Simulation summary

crystal & case & method & remark & result \\
\hline
B–O bond cleavage in B(OH)2-OSi(OH)3 (a borosilicate glass cluster model) by HF in aqueous solution & microsolvated by 2 extra waters, 1 mol/L etchant, associative route, not the most favorable path found & PBE0-D3(BJ)/SMD//B3LYP-D4 & this method missed its lab check & overall free-energy barrier ΔG‡ (25 °C, largest climb from the reactants or any earlier minimum) 57.8 kJ/mol \\
solution-phase (water) cleavage of Ge-H in cluster GeH2(SiH3)-H representing SiGe, by H2O aided by NH3 & 3 extra explicit H2O, [etchant] = 1 M, direct route, no adduct & PBE0-D3(BJ)/SMD//B3LYP-D4 & this method missed its lab check; ωB97M-V's barriers for Ge and SiGe are far above those from measured etch rates & overall free-energy barrier ΔG‡ (25 °C, largest climb from the reactants or any earlier minimum) 136.2 kJ/mol; log10 of the Eyring rate constant per bond (s⁻¹) at 25 °C and 1 M etchant -11.1 \\
H3PO4-promoted aqueous-phase hydrolysis of the Si-Ge linkage in the SiH(OH)2-GeH3 cluster representing SiGe & associative attack at 1 molar etchant, with 3 more water molecules included explicitly & ωB97M-V/SMD//B3LYP-D4 & this method missed its lab check; ωB97M-V's barriers for Ge and SiGe are far above those from measured etch rates & overall free-energy barrier ΔG‡ (25 °C, largest climb from the reactants or any earlier minimum) 87.2 kJ/mol; log10 of the Eyring rate constant per bond (s⁻¹) at 25 °C and 1 M etchant -2.5; log_10 of the per-bond second-order Eyring rate constant (M⁻¹ s⁻¹) at 25 °C in the dilute limit -2.5 \\
aqueous-phase Zn–O bond scission by HF in the Zn(OH)(H2O)2–OZn(OH)(H2O)2 cluster model of In-, Ga-, Zn- or Sn-based oxides (IGZO, ITO, etc.) & 3 additional explicit waters, etchant concentration 1 mol L⁻¹, via initial coordination of the entering ligand to the metal, not the lowest route located & ωB97M-V/C-PCM//B3LYP-D4 & this method missed its lab check; the metal has fewer neighbors than in many solids, so may react far more easily than its film; the metal may hold too few waters; ωB97M-V's barriers on metals are below measured ones; forms with a further bridge, which can be much lower, were left out & overall free-energy barrier ΔG‡ (25 °C, largest climb from the reactants or any earlier minimum) 32.4 kJ/mol \\
OH⁻-induced cleavage of the Si-C bond of Si(OH)3-CF3 in water (cluster model of an as-deposited or plasma-treated low-k film) & associative attack at 1 molar etchant, with 3 more water molecules included explicitly & ωB97M-V/SMD//B3LYP-D4 & this method missed its lab check & overall free-energy barrier ΔG‡ (25 °C, largest climb from the reactants or any earlier minimum) 50.0 kJ/mol; log10 of the Eyring rate constant per bond (s⁻¹) at 25 °C and 1 M etchant 4.0; log_10 of the per-bond second-order Eyring rate constant (M⁻¹ s⁻¹) at 25 °C in the dilute limit 10.0 \\
Si nitride Si-N bond cleavage by HF2⁻ (Si(OH)3-NHSi(NH2)3 cluster, aqueous phase) & associative attack at 1 molar etchant, with 3 more water molecules included explicitly & ωB97M-V/SMD//B3LYP-D4 & this method missed its lab check; ωB97M-V's Si-N barriers are far below those from measured etch rates & overall free-energy barrier ΔG‡ (25 °C, largest climb from the reactants or any earlier minimum) 57.6 kJ/mol; log10 of the Eyring rate constant per bond (s⁻¹) at 25 °C and 1 M etchant 2.7; log_10 of the per-bond second-order Eyring rate constant (M⁻¹ s⁻¹) at 25 °C in the dilute limit 3.5 \\
the aqueous cleavage of the Si-O bond of SiF3-OSiH3 (a cluster model of SiO2) by acetic acid & 3 further explicit waters, etchant at 1 mol/L, an alternative to the lowest path found, associative path & r²SCAN-D4/SMD//B3LYP-D4 & this method missed its lab check; a structure keeps a stray imaginary mode & overall free-energy barrier ΔG‡ (25 °C, largest climb from the reactants or any earlier minimum) 49.7 kJ/mol \\
the aqueous cleavage of the Si-O bond of SiF3-OSiH3 (a cluster model of SiO2) by HF2⁻ & 6 further explicit waters, etchant at 1 mol/L, associative path & r²SCAN-D4/SMD//B3LYP-D4 & this method missed its lab check & overall free-energy barrier ΔG‡ (25 °C, largest climb from the reactants or any earlier minimum) 31.5 kJ/mol; log10 of the Eyring rate constant per bond (s⁻¹) at 25 °C and 1 M etchant 7.3 \\
H2F3⁻ attack in water that cleaves the Si–O bond of Si(OH)3-OGe(OH)3 (a molecular model of SiGe oxide) & associative attack at 1 molar etchant, with 3 more water molecules included explicitly & PBE0-D3(BJ)/SMD//B3LYP-D4 & this method missed its lab check & overall free-energy barrier ΔG‡ (25 °C, largest climb from the reactants or any earlier minimum) 48.1 kJ/mol; log10 of the Eyring rate constant per bond (s⁻¹) at 25 °C and 1 M etchant 4.4 \\
O–O-preserving pathway for Zr–N cleavage by H2O2(aq) in a ZrF3-NHZr(OH)3 cluster representing the oxidized surface of zirconium nitride & explicit solvation by 3 further H2O, 1 mol dm⁻³ etchant, mechanism in which the metal first coordinates the new ligand & ωB97M-V/SMD//B3LYP-D4 & this method missed its lab check; the metal has fewer neighbors than in many solids, so may react far more easily than its film; the metal may hold too few waters; ωB97M-V's barriers on metals are below measured ones; forms with a further bridge, which can be much lower, were left out & overall free-energy barrier ΔG‡ (25 °C, largest climb from the reactants or any earlier minimum) 68.2 kJ/mol; log10 of the Eyring rate constant per bond (s⁻¹) at 25 °C and 1 M etchant 0.8 \\
NH4⁺-assisted cleavage by F⁻ of the Ge–Si bond in a GeH2(OH)-SiH3 cluster representing SiGe in water & with 3 additional explicit waters, etchant as a preformed complex at 1 M, direct adduct-free alternative to the lowest pathway located & PBE0-D3(BJ)/SMD//B3LYP-D4 & this method missed its lab check; rough, as a constrained structure stands in for a saddle; ωB97M-V's barriers for Ge and SiGe are far above those from measured etch rates & overall free-energy barrier ΔG‡ (25 °C, largest climb from the reactants or any earlier minimum) 138.2 kJ/mol \\
aqueous cleavage of the Ga-O bond of Ga(OH)2(H2O)-OSn(OH)3 (a cluster model of an oxide of In, Ga, Zn or Sn, such as IGZO or ITO) by H2O2 (keeping its O-O bond) & explicit solvation by 3 further H2O, 1 mol dm⁻³ etchant, mechanism in which the metal first coordinates the new ligand & LC-ωPBE-D3(BJ)/SMD//B3LYP-D4 & this method missed its lab check; the metal has fewer neighbors than in many solids, so may react far more easily than its film; the metal may hold too few waters; ωB97M-V's barriers on metals are below measured ones; forms with a further bridge, which can be much lower, were left out & overall free-energy barrier ΔG‡ (25 °C, largest climb from the reactants or any earlier minimum) 45.1 kJ/mol; log10 of the Eyring rate constant per bond (s⁻¹) at 25 °C and 1 M etchant 4.9 \\
the aqueous cleavage of the Si-N bond of Si(OH)3-NHSiH3 (a cluster model of silicon nitride) by acid hydrolysis with H3O⁺ & no further explicit waters, etchant at 1 mol/L, associative path & ωB97M-V/C-PCM//B3LYP-D4 & this method missed its lab check; with so few waters the barrier may be far off; ωB97M-V's Si-N barriers are far below those from measured etch rates & overall free-energy barrier ΔG‡ (25 °C, largest climb from the reactants or any earlier minimum) 57.8 kJ/mol; log10 of the Eyring rate constant per bond (s⁻¹) at 25 °C and 1 M etchant 2.7 \\
the aqueous cleavage of the Ge-Ge bond of Ge(GeH3)3-GeH3 (a cluster model of germanium) by HF with H3O⁺ & 3 further explicit waters, etchant at 1 mol/L, its parts already together, an alternative to the lowest path found, direct path with no adduct & PBE0-D3(BJ)/SMD//B3LYP-D4 & this method missed its lab check; ωB97M-V's barriers for Ge and SiGe are far above those from measured etch rates & overall free-energy barrier ΔG‡ (25 °C, largest climb from the reactants or any earlier minimum) 182.6 kJ/mol \\
H3PO4-induced Ti–O bond scission in Ti(OSiH3)2(OH)-OSiH3 (a cluster representing titanium silicate) in water & 3 additional explicit waters, etchant concentration 1 mol L⁻¹, via initial coordination of the entering ligand to the metal, not the lowest route located & r²SCAN-D4/SMD//B3LYP-D4 & this method missed its lab check; rough, as a constrained structure stands in for a saddle; the metal has fewer neighbors than in many solids, so may react far more easily than its film; the metal may hold too few waters; ωB97M-V's barriers on metals are below measured ones; forms with a further bridge, which can be much lower, were left out & overall free-energy barrier ΔG‡ (25 °C, largest climb from the reactants or any earlier minimum) 50.7 kJ/mol \\
the aqueous cleavage of the Si-N bond of Si(OSiH3)2(NH2)-NHSiH3 (a cluster model of silicon oxynitride) by two HF & 3 further explicit waters, etchant at 1 mol/L, its parts already together, associative path & PBE0-D3(BJ)/SMD//B3LYP-D4 & this method missed its lab check; probably overstates the barrier, as another protonated group would leave first; rough, as its top isn't a saddle; ωB97M-V's Si-N barriers are far below those from measured etch rates & overall free-energy barrier ΔG‡ (25 °C, largest climb from the reactants or any earlier minimum) 22.8 kJ/mol; common logarithm of the transition-state theory (TST) rate per bond per second with 1 molar pre-associated etchant at 25 °C 8.8 \\
acetic-acid-assisted wet-etch step in which water cleaves the Si-O bond of Si(OSiH3)3-OH, a cluster representing SiO2 & associative attack at 1 molar etchant, with 3 more water molecules included explicitly & PBE0-D3(BJ)/SMD//B3LYP-D4 & this method missed its lab check & overall free-energy barrier ΔG‡ (25 °C, largest climb from the reactants or any earlier minimum) 66.0 kJ/mol; log10 of the Eyring rate constant per bond (s⁻¹) at 25 °C and 1 M etchant 1.2 \\
aqueous cleavage of the Si-Sb bond of SiH2(OH)-SbH2 (a cluster model of antimony-doped silicon) by HF2⁻ with NH4⁺ & 3 additional explicit water molecules, 1 M preassociated etchant, associative pathway & PBE0-D3(BJ)/SMD//B3LYP-D4 & this method missed its lab check & overall free-energy barrier ΔG‡ (25 °C, largest climb from the reactants or any earlier minimum) 49.8 kJ/mol; common logarithm of the transition-state theory (TST) rate per bond per second with 1 molar pre-associated etchant at 25 °C 4.1 \\
the aqueous oxidation of the Ge-Si bond of GeH2F-SiH3 (a cluster model of SiGe) by H2O2 & 3 further explicit waters, etchant at 1 mol/L, an alternative to the lowest path found, multistep oxidation & ωB97M-V/C-PCM//B3LYP-D4 & this method missed its lab check; ωB97M-V's barriers for Ge and SiGe are far above those from measured etch rates & overall free-energy barrier ΔG‡ (25 °C, largest climb from the reactants or any earlier minimum) 112.0 kJ/mol \\
the aqueous cleavage of the B-N bond of B(NH2)2-NHB(NH2)2 (a cluster model of boron nitride) by H3PO4 & 3 further explicit waters, etchant at 1 mol/L, associative path & r²SCAN-D4/SMD//B3LYP-D4 & this method missed its lab check; probably overstates the barrier, as another protonated group would leave first & overall free-energy barrier ΔG‡ (25 °C, largest climb from the reactants or any earlier minimum) 48.4 kJ/mol; log10 of the Eyring rate constant per bond (s⁻¹) at 25 °C and 1 M etchant 4.3 \\
aqueous cleavage of the Ge-Ge bond of Ge(OH)2-Ge on an edge of a ten-atom cage cut from germanium and capped with H, as on a (100) face (a cluster model of germanium) by HF2⁻ & 3 extra explicit H2O, [etchant] = 1 M, direct, adduct-free alternative to the lowest pathway found & r²SCAN-D4/SMD//B3LYP-D4 & this method missed its lab check; ωB97M-V's barriers for Ge and SiGe are far above those from measured etch rates & overall free-energy barrier ΔG‡ (25 °C, largest climb from the reactants or any earlier minimum) 100.2 kJ/mol \\
Zr-N bond breaking by aqueous HCl etchant on surface-oxidized Zr nitride (surface cluster model Zr(OH)3-NH2) & pathway with the new ligand coordinating to the metal first, 3 additional explicit waters, preformed etchant complex at 1 mol/L & ωB97M-V/C-PCM//B3LYP-D4 & this method missed its lab check; the metal has fewer neighbors than in many solids, so may react far more easily than its film; the metal may hold too few waters; ωB97M-V's barriers on metals are below measured ones & overall free-energy barrier ΔG‡ (25 °C, largest climb from the reactants or any earlier minimum) 48.0 kJ/mol; common logarithm of the transition-state theory (TST) rate per bond per second with 1 molar pre-associated etchant at 25 °C 4.4 \\
rupture of the Si-N bond of Si(NHSiH3)2F-NHSiH3 (cluster model of silicon nitride) by CH3COOH in aqueous solution & microsolvated by 3 extra waters, 1 mol/L etchant, associative route, not the most favorable path found & LC-ωPBE-D3(BJ)/SMD//B3LYP-D4 & this method missed its lab check; ωB97M-V's Si-N barriers are far below those from measured etch rates & overall free-energy barrier ΔG‡ (25 °C, largest climb from the reactants or any earlier minimum) 57.2 kJ/mol \\
Si–O bond-breaking step in the wet etching of SiO2 (modeled by the Si(OSiH3)2(OH)-OH cluster) by aqueous HF with HCl & 3 additional explicit water molecules, 1 M preassociated etchant, associative pathway & PBE0-D3(BJ)/SMD//B3LYP-D4 & this method missed its lab check & overall free-energy barrier ΔG‡ (25 °C, largest climb from the reactants or any earlier minimum) 63.9 kJ/mol; common logarithm of the transition-state theory (TST) rate per bond per second with 1 molar pre-associated etchant at 25 °C 1.6 \\